compound & system & theory & remark & ΔE_sub [eV] \\
\hline
α-Y & substitutional Sc dopant, 1 out of 36 & TM & doubtful: it includes the strain energy of another functional's geometry & 0.13 \\